Relaxed structures from a DFT study of Sc on Si's site at the Si core of the 30° Shockley partial in SiC (F-43m)

They can include metastable forms and reference structures, such as a clean host or a free molecule. Learned potentials proposed many of the starting structures, and made any amorphous part.

The defect in the dipole's cell (C288ScSi287, charge +1), relaxed in r2SCAN:
576
Lattice="16.4965 -15.1155 0.7512 15.6266 15.1155 -0.6638 0 0 12.3218" pbc="T T T"
C 9.608 7.228 -0.281
Si 20.337 5.353 -0.16
C 20.322 7.227 -0.168
Si 11.406 7.851 -0.194
Si 22.091 7.862 -0.223
C 11.428 9.744 -0.177
Si 13.272 2.824 -0.091
Si 18.613 2.833 -0.071
C 13.224 4.707 -0.143
C 18.574 4.714 -0.118
Si 15.002 5.337 -0.121
C 14.988 7.223 -0.134
Si 16.766 7.852 -0.127
C 16.773 9.737 -0.105
Si 13.22 10.372 -0.112
Si 18.549 10.363 -0.123
C 18.573 12.247 -0.073
Si 11.668 0.301 0.041
Si 16.939 0.312 0.04
C 16.856 2.196 -0.049
C 13.273 12.266 -0.04
Si 15.07 12.895 -0.022
C 9.975 -0.363 0.115
C 24.069 -2.842 0.248
Si 9.988 -2.25 0.229
Si 20.621 -2.203 0.174
Si 24.26 -4.703 0.35
Si 8.253 -4.812 0.367
C 8.274 -2.994 0.36
C 6.464 -5.392 0.455
Si 4.708 -2.234 0.547
Sc 26.084 -2.203 0.638
C 4.736 -0.338 0.657
Si 3.05 0.318 0.742
C 31.682 -0.321 0.844
C 26.379 -0.098 0.948
Si 29.931 0.318 0.894
C 3.237 2.209 0.911
Si 5.06 2.819 0.972
Si 26.558 2.916 1.13
C 5.098 4.712 1.055
Si 24.78 0.566 1.239
C 26.549 4.777 1.168
Si 6.905 5.317 1.186
Si 8.71 7.878 1.228
C 7.369 -0.502 1.258
C 8.786 2.144 1.315
C 24.761 2.358 1.278
C 10.526 4.7 1.325
Si 22.994 5.392 1.297
C 22.986 7.254 1.302
Si 10.566 2.809 1.383
Si 21.26 2.859 1.413
C 15.904 4.71 1.428
C 21.237 4.733 1.375
Si 12.315 5.332 1.379
Si 17.675 5.342 1.42
C 12.307 7.22 1.361
C 17.659 7.223 1.409
Si 14.092 7.851 1.403
Si 19.43 7.853 1.382
C 14.109 9.742 1.428
C 19.432 9.731 1.399
Si 15.894 10.37 1.446
C 14.182 2.193 1.474
C 19.518 2.205 1.476
Si 15.949 2.826 1.477
C 15.941 12.26 1.507
Si 17.725 12.894 1.495
C 12.526 -0.325 1.62
C 17.857 -0.318 1.594
C 23.21 -0.274 1.591
Si 9.001 0.27 1.57
Si 14.28 0.31 1.585
Si 19.608 0.322 1.572
C 14.402 -12.896 1.69
Si 16.19 -12.27 1.669
C 16.232 -10.379 1.729
Si 18.019 -9.755 1.74
Si 16.218 -4.718 1.737
C 16.171 -2.832 1.689
Si 12.608 -2.208 1.706
Si 17.939 -2.205 1.687
Si 12.7 -9.724 1.777
C 18.029 -7.864 1.763
C 12.691 -7.849 1.796
Si 14.467 -7.225 1.764
Si 19.817 -7.243 1.797
C 14.445 -5.344 1.752
C 19.803 -5.347 1.779
Si 10.887 -4.731 1.816
Si 21.589 -4.722 1.821
C 10.855 -2.851 1.78
C 21.529 -2.816 1.775
Si 7.36 -2.302 1.84
Si 23.313 -2.198 1.769
C 23.415 -7.887 1.913
Si 9.136 -7.241 1.898
C 9.124 -5.377 1.91
C 25.219 -5.313 1.941
Si 5.576 -4.761 2.009
C 5.592 -2.892 2.036
Si 27.049 -4.723 2.117
Si 5.799 0.274 2.112
C 27.183 -2.872 2.327
Si 28.907 -2.225 2.288
C 2.191 -0.326 2.276
Si 0.446 0.316 2.324
C 29.01 -0.308 2.419
Si 27.297 0.403 2.491
C 5.99 2.153 2.503
C 27.393 2.275 2.663
Si 25.667 5.394 2.733
Si 7.817 2.744 2.778
Si 23.866 2.942 2.838
C 7.814 4.663 2.763
C 23.886 4.785 2.827
Si 9.607 5.32 2.836
C 9.609 7.229 2.8
C 13.221 4.703 2.937
Si 20.337 5.356 2.921
C 14.989 7.222 2.947
C 20.324 7.232 2.911
Si 11.409 7.844 2.891
Si 22.092 7.872 2.855
C 11.432 9.73 2.917
C 11.484 2.183 2.966
C 16.857 2.197 3.029
C 22.155 2.237 2.962
Si 13.266 2.818 2.991
Si 18.613 2.835 3.008
C 18.574 4.716 2.961
Si 15.001 5.335 2.96
Si 16.769 7.852 2.953
C 16.781 9.74 2.975
Si 13.226 10.37 2.974
Si 18.56 10.368 2.957
C 18.605 12.259 3.006
C 15.194 -0.321 3.13
C 20.518 -0.308 3.14
Si 11.585 0.302 3.133
Si 16.945 0.312 3.115
Si 22.239 0.369 3.082
C 13.301 12.267 3.06
Si 15.078 12.895 3.07
C 17.061 -12.903 3.199
Si 18.859 -12.275 3.21
C 13.51 -2.839 3.245
Si 15.269 -2.206 3.216
C 9.791 -0.343 3.215
Si 13.549 -12.242 3.255
C 13.573 -10.36 3.304
C 18.906 -10.384 3.281
Si 20.703 -9.765 3.335
Si 15.354 -9.74 3.279
C 15.355 -7.855 3.301
Si 11.803 -7.229 3.349
Si 17.137 -7.232 3.3
C 11.784 -5.355 3.341
C 17.118 -5.344 3.287
Si 13.551 -4.72 3.293
Si 18.897 -4.721 3.303
C 18.847 -2.829 3.255
Si 9.944 -2.217 3.313
Si 20.617 -2.202 3.273
C 10.031 -7.863 3.411
C 20.72 -7.866 3.351
Si 22.516 -7.244 3.425
C 22.519 -5.332 3.391
C 24.333 -2.758 3.389
C 6.456 -5.373 3.535
Si 8.217 -4.732 3.453
Si 24.319 -4.69 3.451
C 8.18 -2.817 3.451
Si 4.771 -2.242 3.623
Si 26.196 -2.213 3.72
C 4.949 -0.349 3.713
Si 3.149 0.303 3.804
C 31.654 -0.32 3.927
C 26.315 -0.286 3.971
Si 29.911 0.327 3.975
C 3.262 2.198 3.985
Si 5.075 2.809 4.045
C 5.105 4.708 4.128
Si 26.553 2.925 4.224
C 26.544 4.78 4.258
Si 6.907 5.316 4.263
Si 8.71 7.869 4.313
Si 24.762 0.523 4.369
C 8.752 2.126 4.415
C 24.774 2.321 4.36
C 10.519 4.691 4.407
Si 22.988 5.397 4.381
C 12.308 7.212 4.443
C 22.983 7.256 4.377
Si 10.552 2.795 4.47
Si 21.25 2.86 4.505
C 15.905 4.708 4.508
C 21.232 4.734 4.454
Si 12.313 5.323 4.461
Si 17.675 5.34 4.5
C 17.659 7.221 4.489
Si 14.095 7.846 4.484
Si 19.43 7.852 4.463
C 14.114 9.736 4.509
C 19.431 9.728 4.483
Si 15.9 10.367 4.525
Si 14.283 0.308 4.645
C 14.184 2.192 4.551
C 19.508 2.206 4.556
Si 15.95 2.825 4.556
C 15.953 12.258 4.586
Si 17.733 12.895 4.569
C 12.533 -0.328 4.667
C 17.841 -0.318 4.672
C 23.185 -0.282 4.671
Si 19.587 0.323 4.655
C 14.399 -12.894 4.775
Si 16.188 -12.266 4.751
C 16.23 -10.377 4.81
Si 18.019 -9.75 4.821
C 18.031 -7.86 4.843
Si 14.466 -7.227 4.847
C 14.443 -5.345 4.835
Si 16.216 -4.719 4.82
C 10.855 -2.857 4.835
C 16.167 -2.834 4.772
C 21.571 -2.812 4.843
Si 12.607 -2.212 4.772
Si 17.932 -2.205 4.769
Si 8.93 0.262 4.822
Si 12.698 -9.725 4.862
C 12.689 -7.85 4.88
Si 19.821 -7.238 4.878
C 19.812 -5.342 4.859
Si 10.887 -4.734 4.883
Si 21.602 -4.715 4.905
Si 23.364 -2.182 4.877
C 23.416 -7.887 4.992
Si 9.135 -7.244 4.959
C 9.124 -5.382 4.955
C 25.219 -5.33 5.034
Si 5.574 -4.767 5.101
C 5.58 -2.901 5.149
Si 7.338 -2.295 5.102
Si 27.029 -4.729 5.185
C 27.057 -2.818 5.286
Si 28.885 -2.218 5.342
C 2.203 -0.323 5.319
Si 0.452 0.317 5.378
Si 5.723 0.291 5.366
C 28.984 -0.312 5.495
Si 27.255 0.365 5.606
C 5.957 2.177 5.601
C 7.342 -0.49 5.682
C 27.374 2.244 5.735
C 7.808 4.671 5.845
Si 25.655 5.401 5.819
Si 7.798 2.758 5.869
Si 23.866 2.931 5.93
C 23.877 4.785 5.898
Si 9.606 5.319 5.918
C 9.609 7.227 5.881
Si 22.09 7.863 5.936
C 11.501 2.183 6.044
C 22.147 2.228 6.035
C 13.227 4.702 6.016
C 18.572 4.714 6.043
Si 15.004 5.334 6.04
Si 20.334 5.353 6.003
C 14.991 7.219 6.027
C 20.321 7.227 5.993
Si 11.408 7.847 5.964
Si 16.768 7.849 6.033
C 11.427 9.746 5.979
Si 13.225 10.367 6.047
Si 18.552 10.362 6.038
C 16.852 2.196 6.111
Si 13.273 2.82 6.07
Si 18.609 2.833 6.091
C 16.778 9.734 6.056
C 18.579 12.246 6.089
C 13.273 12.263 6.116
Si 15.075 12.894 6.138
C 15.175 -0.321 6.212
C 20.488 -0.308 6.202
Si 11.668 0.3 6.202
Si 16.933 0.311 6.196
Si 22.216 0.348 6.164
C 17.065 -12.903 6.273
Si 13.538 -12.255 6.336
Si 18.864 -12.276 6.285
C 13.496 -2.836 6.325
C 18.851 -2.832 6.326
Si 15.258 -2.205 6.296
Si 20.624 -2.198 6.343
C 9.976 -0.363 6.276
C 13.566 -10.371 6.385
C 18.907 -10.385 6.356
Si 20.705 -9.769 6.412
Si 15.35 -9.745 6.361
C 15.354 -7.86 6.381
C 20.721 -7.87 6.431
Si 11.797 -7.225 6.431
Si 17.136 -7.234 6.381
C 11.774 -5.349 6.422
C 17.118 -5.347 6.366
Si 13.544 -4.718 6.374
Si 18.898 -4.722 6.382
Si 9.988 -2.251 6.389
C 10.02 -7.848 6.493
Si 22.516 -7.247 6.507
C 22.517 -5.336 6.474
Si 8.252 -4.812 6.527
Si 24.315 -4.695 6.542
C 8.274 -2.994 6.521
C 24.316 -2.765 6.487
C 6.464 -5.392 6.614
Si 4.712 -2.234 6.708
Si 26.149 -2.187 6.803
C 4.738 -0.338 6.817
Si 3.051 0.318 6.902
C 31.675 -0.321 6.995
C 26.288 -0.28 7.093
Si 29.923 0.321 7.05
C 3.239 2.21 7.072
Si 5.06 2.819 7.133
C 5.098 4.712 7.216
Si 26.523 2.907 7.306
C 26.542 4.772 7.333
Si 6.905 5.315 7.347
C 7.37 -0.502 7.419
C 24.748 2.351 7.431
Si 8.709 7.865 7.396
C 8.786 2.143 7.476
Si 10.566 2.807 7.543
C 10.526 4.697 7.485
C 21.233 4.732 7.535
Si 12.316 5.325 7.536
Si 22.988 5.397 7.46
C 12.31 7.211 7.514
C 22.982 7.258 7.46
Si 19.431 7.853 7.544
C 14.182 2.192 7.636
C 19.51 2.205 7.638
Si 15.949 2.825 7.639
Si 21.257 2.854 7.583
C 15.905 4.708 7.591
Si 17.675 5.341 7.583
C 17.659 7.222 7.571
Si 14.095 7.846 7.561
C 14.112 9.737 7.584
C 19.433 9.731 7.561
Si 15.897 10.367 7.604
C 23.084 -0.31 7.684
Si 9.002 0.269 7.731
Si 14.28 0.309 7.746
Si 19.585 0.32 7.729
C 15.947 12.258 7.661
Si 17.729 12.893 7.653
Si 16.189 -12.271 7.83
C 16.163 -2.836 7.845
Si 17.928 -2.207 7.842
C 12.527 -0.326 7.781
C 17.839 -0.32 7.751
Si 24.72 0.531 7.757
C 14.399 -12.901 7.85
C 16.23 -10.382 7.89
Si 18.019 -9.756 7.901
Si 12.692 -9.73 7.941
C 18.029 -7.865 7.923
Si 14.464 -7.229 7.925
C 14.441 -5.347 7.912
C 19.805 -5.349 7.938
Si 16.214 -4.721 7.897
C 10.854 -2.851 7.941
C 21.547 -2.825 7.919
Si 12.607 -2.209 7.867
Si 23.328 -2.175 7.949
C 12.688 -7.854 7.958
Si 19.818 -7.242 7.958
Si 10.886 -4.731 7.977
Si 21.592 -4.719 7.985
Si 7.361 -2.302 8.002
C 23.414 -7.889 8.075
Si 9.134 -7.239 8.06
C 9.123 -5.376 8.07
C 25.219 -5.336 8.114
Si 5.577 -4.762 8.17
C 5.593 -2.892 8.198
Si 27.03 -4.738 8.259
C 27.063 -2.834 8.315
Si 5.798 0.273 8.273
Si 28.889 -2.225 8.416
C 2.19 -0.327 8.432
Si 0.445 0.315 8.481
C 29.025 -0.322 8.567
Si 27.299 0.326 8.665
C 5.989 2.151 8.663
C 27.376 2.227 8.806
Si 7.817 2.741 8.939
C 7.813 4.659 8.924
Si 25.659 5.398 8.895
Si 23.884 2.955 9.002
C 23.876 4.802 8.984
Si 9.606 5.314 8.998
C 9.608 7.218 8.961
Si 11.409 7.834 9.037
Si 22.092 7.873 9.017
C 11.432 9.712 9.043
C 11.484 2.182 9.127
C 22.161 2.226 9.118
C 13.221 4.703 9.098
C 18.574 4.715 9.124
Si 15.001 5.335 9.121
Si 20.338 5.356 9.083
C 14.989 7.222 9.108
C 20.324 7.232 9.073
Si 16.768 7.852 9.114
C 16.78 9.74 9.136
Si 13.221 10.363 9.124
Si 18.56 10.368 9.118
Si 22.212 0.334 9.228
C 16.857 2.196 9.193
Si 13.266 2.817 9.153
Si 18.614 2.833 9.172
C 13.289 12.26 9.186
C 18.604 12.259 9.167
Si 15.072 12.892 9.213
C 15.194 -0.322 9.294
C 20.481 -0.313 9.292
Si 11.585 0.302 9.295
Si 16.945 0.311 9.28
C 17.061 -12.905 9.357
Si 13.534 -12.262 9.412
Si 18.859 -12.277 9.37
C 18.904 -10.386 9.441
Si 15.348 -9.748 9.44
C 17.112 -5.35 9.445
C 13.509 -2.84 9.406
C 18.831 -2.836 9.399
Si 15.268 -2.207 9.377
Si 20.597 -2.206 9.413
C 9.792 -0.343 9.377
C 13.565 -10.374 9.463
Si 20.702 -9.767 9.497
C 15.351 -7.861 9.461
C 20.717 -7.869 9.512
Si 11.802 -7.229 9.51
Si 17.132 -7.237 9.46
C 11.784 -5.355 9.501
Si 13.55 -4.721 9.453
Si 18.89 -4.725 9.459
Si 9.944 -2.217 9.475
C 10.03 -7.86 9.571
Si 22.514 -7.246 9.588
C 22.514 -5.335 9.552
Si 8.217 -4.731 9.614
Si 24.313 -4.688 9.617
C 8.181 -2.816 9.613
C 24.315 -2.754 9.555
C 6.456 -5.372 9.697
Si 4.77 -2.243 9.784
Si 26.192 -2.221 9.869
C 4.947 -0.35 9.874
Si 3.147 0.302 9.965
C 31.662 -0.325 10.082
Si 29.921 0.316 10.138
Si 24.776 0.517 10.145
C 3.26 2.196 10.145
C 26.418 -0.325 10.21
Si 5.073 2.807 10.206
C 5.102 4.704 10.289
Si 26.545 2.92 10.378
C 26.548 4.782 10.41
Si 6.905 5.312 10.423
C 24.785 2.341 10.518
Si 22.989 5.401 10.539
C 22.983 7.26 10.541
Si 8.706 7.865 10.472
C 8.751 2.125 10.576
Si 10.552 2.794 10.631
C 10.518 4.69 10.569
C 21.235 4.733 10.616
Si 12.311 5.326 10.621
C 12.304 7.216 10.6
Si 14.091 7.849 10.643
Si 19.43 7.852 10.624
C 19.429 9.729 10.645
C 14.184 2.193 10.713
C 19.515 2.205 10.72
Si 15.951 2.825 10.718
Si 21.261 2.856 10.655
C 15.905 4.709 10.67
Si 17.675 5.341 10.662
C 17.658 7.222 10.651
C 14.108 9.739 10.666
Si 15.894 10.369 10.684
C 15.941 12.259 10.74
Si 17.726 12.894 10.727
C 12.534 -0.328 10.829
C 17.847 -0.319 10.843
C 23.193 -0.282 10.789
Si 14.284 0.309 10.809
Si 19.596 0.321 10.817
C 14.401 -12.901 10.928
Si 16.186 -12.27 10.909
C 16.167 -2.834 10.932
Si 12.609 -2.211 10.934
Si 17.933 -2.207 10.926
C 16.228 -10.38 10.97
Si 18.016 -9.754 10.981
Si 12.697 -9.725 11.021
C 18.026 -7.865 11.003
C 12.691 -7.849 11.04
Si 14.466 -7.227 11.007
Si 19.813 -7.244 11.038
C 19.798 -5.351 11.016
C 14.443 -5.345 10.995
Si 10.888 -4.733 11.044
Si 16.216 -4.72 10.979
C 10.856 -2.856 10.996
C 21.511 -2.818 10.967
Si 23.294 -2.188 11.01
Si 8.929 0.262 10.983
Si 9.135 -7.242 11.12
C 9.125 -5.38 11.116
Si 21.581 -4.719 11.059
C 23.412 -7.895 11.153
C 25.213 -5.342 11.189
Si 5.573 -4.767 11.263
Si 27.041 -4.756 11.32
C 5.579 -2.902 11.311
C 27.149 -2.922 11.284
Si 7.337 -2.295 11.263
Si 28.884 -2.236 11.486
C 2.202 -0.324 11.481
Si 0.451 0.314 11.541
Si 5.721 0.29 11.527
C 29.025 -0.32 11.664
Si 27.31 0.371 11.735
C 7.341 -0.49 11.842
C 5.956 2.176 11.762
C 27.401 2.263 11.873
Si 7.798 2.758 12.03
C 7.808 4.67 12.006
Si 25.663 5.403 11.972
Si 23.887 2.937 12.052
C 23.885 4.789 12.06
Si 9.605 5.321 12.079
C 11.501 2.184 12.205
C 22.166 2.239 12.196
Si 22.264 0.367 12.283
C 17.062 -12.906 12.433
Si 18.861 -12.279 12.445
C 15.18 -0.32 12.376
C 20.532 -0.307 12.378
Si 13.548 -12.248 12.489
C 13.574 -10.364 12.544
C 18.903 -10.39 12.516
Si 15.353 -9.742 12.521
C 15.355 -7.857 12.542
Si 17.136 -7.234 12.541
C 17.117 -5.346 12.527
Si 13.546 -4.717 12.535
Si 18.896 -4.722 12.542
C 13.5 -2.834 12.487
C 18.849 -2.831 12.489
Si 15.263 -2.204 12.459
Si 20.699 -9.776 12.573
C 20.709 -7.883 12.591
Si 11.799 -7.223 12.591
C 22.483 -5.372 12.629
C 11.776 -5.347 12.583
C 10.024 -7.846 12.652
Si 22.5 -7.263 12.665
